First-principles data

A (110)-oriented surface of cubic Fr<sub>2</sub>Se (space group Fm-3m) (11.9 Å thick film) was studied in hybrid DFT (HSE06), where its ionization potential equals 3.45 eV. Within DFT (PBEsol), a (100)-oriented surface of tetragonal Li<sub>4</sub>OBr<sub>2</sub> (space group I4/mmm) (7.8 Å thick film) is found to have an ionization potential of 5.74 eV. Within LAK, an isolated sheet of CdI2-type vanadium(II) bromide (space group P-3m1) (2 ML) (remark: not the ground state) is found to have an ionization potential of 5.39 eV. Within hybrid DFT (HSE06), the (11-20) surface of Cd3Hg2S2Te3 (space group R3m) (8.8 Å film) is found to have an ionization potential of 5.82 eV. Within PBEsol+D3(BJ), a (100)-oriented surface of monoclinic potassium cyanamide (space group C2/m) (10.9 Å thick film) is found to have an ionization potential of 3.29 eV. Within hybrid DFT (HSE06), an isolated sheet of scandium oxybromide is found to have an ionization potential of 8.09 eV. Within DFT (LDA), an isolated sheet of tetragonal Cu<sub>2</sub>CrSe<sub>4</sub> (space group I-42m) (3 ML) is found to have an ionization potential of 5.14 eV. The (100) surface of Ag3PSe4 (space group Pmn21) (7.8 Å film) was studied in hybrid DFT (HSE06), where its ionization potential equals 6.03 eV. An isolated sheet of monoclinic WMoSSe<sub>3</sub> (space group Pm) (layer count 1) was studied in DFT (r2SCAN) (remark: doubtful), where its ionization potential equals 5.73 eV. A (110)-oriented surface of tetragonal BaCuAs (space group I4<sub>1</sub>md) (7.8 Å thick film) was studied in rev-vdW-DF2, where its ionization potential equals 3.60 eV. Within DFT (PBEsol), a (100)-oriented surface of tetragonal MgZn<sub>2</sub>S<sub>3</sub> (space group I-4m2) (5.8 Å thick film) is found to have an ionization potential of 5.97 eV. Within optPBE-vdW, an isolated sheet of monoclinic ScBr<sub>2</sub>I (space group C2/m) (layer count 1) is found to have an ionization potential of 6.91 eV. Hg<sub>Tl</sub> in a sheet of CaTlI<sub>3</sub> (1 out of 6) was studied in DFT (r2SCAN) (remark: doubtful), where its ionization potential equals 5.47 eV. A (100)-oriented surface of tetragonal Ag<sub>2</sub>AlBSe<sub>4</sub> (space group I-4) (11.5 Å thick film) was studied in mBEEF, where its ionization potential equals 5.92 eV. Within r2SCAN+D3(BJ), an isolated sheet of rhombohedral ZnPS<sub>3</sub> (space group R-3) (2 ML) is found to have an ionization potential of 6.34 eV. The (010) surface of IrAsTe (space group Pca21) (12.3 Å film) was studied in DFT (PBEsol), where its ionization potential equals 5.03 eV. Within hybrid DFT (HSE06), a (010)-oriented surface of orthorhombic In<sub>4</sub>PAs<sub>3</sub> (space group Pmn2<sub>1</sub>) (17.1 Å thick film) is found to have an ionization potential of 5.28 eV. Within DFT (PBEsol), a (010)-oriented surface of monoclinic Sc<sub>3</sub>GaN<sub>4</sub> (space group C2/m) (7.8 Å thick film) is found to have an ionization potential of 3.61 eV. A (11-20)-oriented surface of trigonal Pb<sub>2</sub>SnSTe<sub>2</sub> (space group P3m1) (6.6 Å thick film) was studied in hybrid DFT (HSE06), where its ionization potential equals 4.80 eV. A (10-10)-oriented surface of rhombohedral MgPdF<sub>6</sub> (space group R-3) (4.3 Å thick film) was studied in HISS, where its ionization potential equals 9.89 eV. Within hybrid DFT (HSE06), a (11-20)-oriented surface of rhombohedral NaLuSe<sub>2</sub> (space group R-3m) (10.0 Å thick film) is found to have an ionization potential of 5.24 eV. A (110)-oriented surface of post-perovskite NaCoF<sub>3</sub> (8.5 Å thick film) was studied in r2SCAN+rVV10, where its ionization potential equals 5.28 eV. Within hybrid DFT (HSE06), a (010)-oriented surface of wurtzite-derived beryllium silicon nitride (8.6 Å thick film) is found to have an ionization potential of 7.15 eV. Within r2SCAN+D3(BJ)-ATM, the (11-20) surface of In3GaP2Sb2 (space group R3m) (6.5 Å film) is found to have an ionization potential of 5.12 eV. A (100) film of Na2Tl3Br5 (about 13 Å thick (on the ordered crystal's own axes), with Cs for the outermost Tl) was studied in DFT (LDA), where its ionization potential equals 4.95 eV. V<sub>Te</sub><sup>0</sup> in a sheet of WSTe (48-site supercell) was studied in hybrid DFT (HSE06) (remark: doubtful), where its ionization potential equals 6.12 eV. Within r2SCAN+rVV10, a (010)-oriented surface of monoclinic K<sub>5</sub>AuCl<sub>4</sub> (space group C2/m) (8.9 Å thick film) is found to have an ionization potential of 5.02 eV. Within rVV10, a sheet of WSSe (space group Pmma) (2 layers) is found to have an ionization potential of 5.24 eV. A sheet of Hf3Ti2S10 (space group C2/m) (2 layers) was studied in DFT (r2SCAN), where its ionization potential equals 6.44 eV. Within hybrid DFT (HSE06), the (11-20) surface of Cd4ZnSSe4 (space group R3m) (8.4 Å film) is found to have an ionization potential of 6.34 eV. A (100)-oriented surface of orthorhombic Ga<sub>2</sub>AlP<sub>2</sub>Sb (space group Imm2) (8.0 Å thick film) was studied in DFT (PBEsol), where its ionization potential equals 5.22 eV. Within hybrid DFT (HSE06), the (11-20) surface of NaGeBiTe3 (space group P3m1) (6.5 Å film) is found to have an ionization potential of 4.96 eV.